Calculated properties

At the r2SCAN+rVV10 level, LiCaSbCl$_6$ (P$\bar{3}$1c) shows a ⟨V$_{Bader}$⟩(Li) of 3.7 Å^3, a ⟨V$_{Bader}$⟩(Ca) of 13.1 Å^3, a ⟨V$_{Bader}$⟩(Sb) of 18.6 Å^3 and a ⟨V$_{Bader}$⟩(Cl) of 31.1 Å^3.
According to r2SCAN, Ca$_5$Ta$_4$O$_{15}$ (P$\bar{3}$m1) has a distance to the convex hull of 90 meV/atom, a cohesive energy (E$_{coh}$) of 6.78 eV atom⁻¹, a density of 6.33 g/cc and a DFT+SOC formation energy of -3.240 eV atom⁻¹.
At the r2SCAN level, Fe$_4$Ni$_{15}$Pt (P4/mmm) shows an orbital-resolved DOS at E$_F$ for Fe 3d (eV⁻¹ per Fe atom) of 0.28, an orbital-resolved DOS at E$_F$ for Ni 3d (eV⁻¹ per Ni atom) of 0.70 and an orbital-resolved DOS at E$_F$ for Pt 5d (eV⁻¹ per Pt atom) of 0.80.
At the r2SCAN level, Sr2Zn3In4Ga (P-4m2) shows a plasma energy ħω_p of 5.05 eV, a √⟨v_F²⟩ of 8.56 ×10⁵ m/s, a ρ$_{0λ}$ product of 17.4 ×10⁻¹⁶ Ω m², a lowest free-carrier plasma energy of 3.88 eV, an ω$_p$,max of 5.54 eV and a ρ$_{0λ}$ along the best axis of 14.7 ×10⁻¹⁶ Ω m².
At the r2SCAN+rVV10 level, Rb$_3$Pb$_2$NpS$_6$ (C2/m) shows an electron effective mass at 2° from the a axis of 8.1 m0, an effective electron mass at 2° to the ab-plane normal of 16 m0 and a m$_e$*[010] of 20 m0.
At the r2SCAN level, YRhGa (Pnma) shows a rigidity modulus of 29.1 GPa, a modulus of elasticity of 80.8 GPa, a Poisson's ratio (μ) of 0.39, a density of 7.69 g/cc, a bulk modulus (K) of 117 GPa and a universal anisotropy factor A$_U$ of 1.8.
According to r2SCAN, K$_2$Np(BO$_3$)$_2$ (R$\bar{3}$m) has an energy separation to the next valence band of the same spin of 0.00 eV.
At the r2SCAN level, La3Y2Mg (P4/mmm) shows a La–Mg nearest-neighbor distance of 3.42 Å and a La–Y nearest-neighbor distance of 3.66 Å.
According to r2SCAN+U+rVV10, RbCo$_2$SbCl$_8$ (R$\bar{3}$) has a rubidium 4p occupation number per atom of 6.0, an occupied Rb 4p band centre relative to the VBM of -9.20 eV, a cobalt 3d occupation number per atom of 7.2, an occupied Co 3d band centre relative to the VBM of -3.17 eV, an antimony 5s occupation number per atom of 2.0 and an occupied Sb 5s band centre relative to the VBM of -7.22 eV.
At the r2SCAN level, Y$_5$Sc$_4$Mg (P2/m) shows an orbital-resolved DOS at E$_F$ for Y 4d (eV⁻¹ per Y atom) of 0.83 and an orbital-resolved DOS at E$_F$ for Sc 3d (eV⁻¹ per Sc atom) of 0.85.
At the r2SCAN level, Rh$_2$IrPt$_2$ (Immm) shows an interband imaginary permittivity ε″ at 3 eV of 13 and an interband imaginary permittivity ε″ at 5 eV of 4.1.
At the r2SCAN+rVV10 level, Ca$_2$YMgTe$_4$ (P2/m) shows a product of resistivity and electron mean free path along the least favourable axis of 45.7 ×10⁻¹⁶ Ω m².
According to r2SCAN, ScAg$_2$Zn (F$\bar{4}$3m) has a real part ε$_1$ of the complex permittivity for 633 nm light of -4.6 and an Im(ε) at 633 nm of 8.0.
At the r2SCAN level, Ca$_5$Ge$_2$P (I4/mcm) shows a B/G of 1.36, a longitudinal acoustic velocity of 5.43 km s⁻¹, a shear-wave speed c$_s$ of 3.31 km s⁻¹, an average elastic wave velocity v$_m$ of 3.66 km s⁻¹, a Debye temp. of 367 K and a minimal lattice thermal conductivity (k$_{min}$) of 0.76 W/m-K.
At the r2SCAN level, skutterudite Rh$_2$Ge$_3$Se$_3$ shows a rhodium 4d occupation number per atom of 8.2, an occupied Rh 4d band centre relative to the VBM of -3.19 eV, a germanium 4s occupation number per atom of 1.5, an occupied Ge 4s band centre relative to the VBM of -8.62 eV, a germanium 4p occupation number per atom of 2.3 and an occupied Ge 4p band centre relative to the VBM of -3.81 eV.
At the r2SCAN level, URhPO (P4/nmm) shows a N(E$_F$) including spin-orbit coupling of 0.58 per eV per atom.